Computed values

With DFT (r2SCAN), we obtain for CaPd2P2 in P4/nmm an average Ca Bader charge of 1.45 e, an average Pd Bader charge of -0.31 e and an average P Bader charge of -0.42 e.

With DFT (r2SCAN), we obtain for MnFeAl2 in Pmm2 an average Mn Bader charge of -0.53 e, an average Fe Bader charge of -0.90 e and an average Al Bader charge of 0.72 e.

Calculations on Ca2NiAgN in P4/mmm with DFT (r2SCAN) yield an average Ca Bader charge of 1.37 e, an average Ni Bader charge of -0.03 e, an average Ag Bader charge of -1.15 e and an average N Bader charge of -1.56 e.

With DFT (r2SCAN), we obtain for TbNi2Sb2 in P4/nmm an average Tb Bader charge of 1.63 e, an average Ni Bader charge of -0.47 e and an average Sb Bader charge of -0.35 e.

With DFT (r2SCAN), we obtain for La3Ni3Ge in C2/m an average La Bader charge of 1.19 e, an average Ni Bader charge of -0.96 e and an average Ge Bader charge of -0.69 e.

With DFT (r2SCAN), we obtain for chalcopyrite GaAlAs2 an average Ga Bader charge of 0.78 e, an average Al Bader charge of 2.08 e and an average As Bader charge of -1.43 e.

Calculations on LiCm(CN2)2 in P21/m with DFT (r2SCAN) yield an average Li Bader charge of 0.89 e, a mean net atomic charge of curium from Bader analysis of 2.13 e, an average C Bader charge of 1.73 e and an average N Bader charge of -1.62 e.

Calculations on Y2MgCo2 in P4/mbm with DFT (r2SCAN) yield an average Y Bader charge of 1.44 e, an average Mg Bader charge of 0.84 e and an average Co Bader charge of -1.86 e.

Calculations on Ag2Au8Al3 in Cmmm with DFT (r2SCAN) yield an average Ag Bader charge of 0.19 e, an average Au Bader charge of -0.82 e and an average Al Bader charge of 2.06 e.

Calculations on chlorothionite K2Cu(SO4)Cl2 with r2SCAN+U yield an average K Bader charge of 0.89 e, an average Cu Bader charge of 1.11 e, an average S Bader charge of 4.05 e, an average Cl Bader charge of -0.67 e and an average O Bader charge of -1.40 e.

With r2SCAN+rVV10, we obtain for SrNiBi2 in C2/m an average Sr Bader charge of 1.36 e, an average Ni Bader charge of -0.31 e and an average Bi Bader charge of -0.53 e.

Calculations on Sc3Zr2Ag3 in Immm with DFT (r2SCAN) yield an average Sc Bader charge of 1.48 e, an average Zr Bader charge of 0.07 e and an average Ag Bader charge of -1.53 e.

With DFT (r2SCAN), we obtain for BaHgF4 in C2/c an average Ba Bader charge of 1.73 e, an average Hg Bader charge of 1.32 e and an average F Bader charge of -0.76 e.

Calculations on MnSb2Te4 (manganese antimony telluride) in C2/m with r2SCAN+rVV10 yield an average Mn Bader charge of 0.99 e, an average Sb Bader charge of 0.62 e and an average Te Bader charge of -0.56 e.

Calculations on AgFeBrCl3 in P1 with r2SCAN+U+rVV10 yield an average Ag Bader charge of 0.59 e, an average Fe Bader charge of 1.55 e, an average Br Bader charge of -0.46 e and an average Cl Bader charge of -0.56 e.

Calculations on LaY2Mg3Ir2Pd in Amm2 with DFT (r2SCAN) yield an average La Bader charge of 1.28 e, an average Y Bader charge of 1.62 e, an average Mg Bader charge of 1.40 e, an average Ir Bader charge of -2.80 e and an average Pd Bader charge of -3.11 e.